Calculated properties

With DFT (PBEsol), we obtain for TiZrO₄ in Cm (+1.6% axial strain along [010] at fixed cross-section) (remark: doubtful) a harmonic mean of the directional hole effective masses of 6.269 mₑ. Calculations on a sheet of PbCl2 with HSE06@PBE yield an electron affinity χ of 4.05 eV. Calculations on Zr9V4Ni in P63/mmc with DFT (PBE) yield a lattice constant a of 8.846 Å and a c of 8.075 Å. Calculations on VNb₃O₈ in Cmmm (-3% axial strain in the [010] direction) with vdW-DF (remark: not the ground state) yield a density of electronic states g(E) within roughly 0.4 eV on either side of the Fermi level of 0.473 states/eV per atom, a near-EF spin polarization of 34.05 % and a maximum local spin moment of 2.028 μ_B. Calculations on In₄Sb₃P in P4̄3m (+1.5% axial strain in the [110] direction) with MACE-MPA-0+D3(BJ) (machine-learned potential) (remark: without LO-TO splitting) yield a highest optical phonon frequency at Γ of 287 cm-1. Calculations on NbScO₄ in P4̄m2 with r2SCAN meta-GGA yield a lattice constant a of 3.492 Å, a c of 5.197 Å, a crystal density of 5.290 g/cm3 and an average distance from each atom to its closest neighbor of 2.006 Å. Calculations on NiFeSi₄ in P4/mmm with PET-OMat-S (machine-learned potential) yield a lowest optical phonon frequency at Γ (imaginary shown as negative) of 145.7 cm-1. Calculations on In₃Sc₂YN₆ in C2 with PET-OMat-S (machine-learned potential) (remark: without LO-TO splitting) yield a highest optical phonon frequency at Γ of 573 cm-1.